Formula & Space group & Method & Remark & Result \\
\hline
SrFeCO2 & P4/mmm & PET-OMat-S (machine-learned potential) & - & shear modulus (Hill average) 46.72 GPa; Young's modulus (Hill average) 122.9 GPa; elastic constant C11 175.9 GPa; elastic constant C12 97.36 GPa; elastic constant C13 52.90 GPa; elastic constant C33 239.6 GPa \\
Y2Sc2InN5 & R3m & PET-MAD-S 1.6 (machine-learned potential) & - & shear modulus (Hill average) 115.5 GPa; Young's modulus (Hill average) 282.0 GPa; elastic constant C11 335.1 GPa; elastic constant C12 90.42 GPa; elastic constant C13 78.25 GPa; elastic constant C33 354.6 GPa \\
monoclinic ordered In$_{0.5}$Al$_{0.5}$BSb$_2$ & Cm & PET-OMat-S (machine-learned potential) & - & shear modulus (Hill average) 28.35 GPa; Young's modulus (Hill average) 72.39 GPa; Poisson's ratio (Hill average) 0.277; Vickers hardness (empirical estimate) 4.281 GPa; longitudinal speed of sound in a polycrystal 4.152 km/s; transverse speed of sound in a polycrystal 2.307 km/s \\
Pd3RuPt2Si3 & Amm2 & MACE-MPA-0 (machine-learned potential) & - & shear modulus (Hill average) 56.66 GPa; Young's modulus (Hill average) 154.8 GPa; highest zone-centre vibration of the computed cell 362.4 cm⁻¹; Poisson's ratio (Hill average) 0.366; longitudinal speed of sound in a polycrystal 4.841 km/s; transverse speed of sound in a polycrystal 2.225 km/s \\
monoclinic ordered In$_{0.25}$Ga$_{0.5}$Al$_{0.25}$Sb & Cm & SevenNet-l3i5+D3(BJ) (machine-learned potential) & - & shear modulus (Hill average) 15.86 GPa; Young's modulus (Hill average) 42.42 GPa; highest zone-centre vibration of the computed cell 290.3 cm⁻¹; energy of mixing from Ga3AlSb4 and In3AlSb4 in the Cm structure 3.075 meV/atom; Poisson's ratio (Hill average) 0.337; Vickers hardness (empirical estimate) 2.395 GPa \\
cubic ordered InSb$_{0.25}$As$_{0.75}$ & P$\bar{4}$3m & PBE & doubtful: the k-mesh, or the interpolation on it, may be too coarse & shear modulus (Hill average) 17.10 GPa; Young's modulus (Hill average) 45.56 GPa; Poisson's ratio (Hill average) 0.332; Vickers hardness (empirical estimate) 2.582 GPa; longitudinal speed of sound in a polycrystal 3.568 km/s; transverse speed of sound in a polycrystal 1.790 km/s \\
HfGeSi4N8 & P1 & PET-OMat-S (machine-learned potential) & - & shear modulus (Hill average) 87.81 GPa; Young's modulus (Hill average) 225.9 GPa; highest zone-centre vibration of the computed cell 941.8 cm⁻¹; energy of mixing from GeSi2N4 and HfSi2N4 in the Cc structure 61.72 meV/atom; Poisson's ratio (Hill average) 0.286; longitudinal speed of sound in a polycrystal 7.531 km/s \\
cubic ordered Sn$_{0.125}$Si$_{0.875}$C & F$\bar{4}$3m & LDA & - & shear modulus (Hill average) 168.8 GPa; Young's modulus (Hill average) 401.6 GPa; elastic constant C11 370.2 GPa; elastic constant C12 138.2 GPa; elastic constant C44 217.1 GPa; highest zone-centre vibration of the computed cell 849.1 cm⁻¹ \\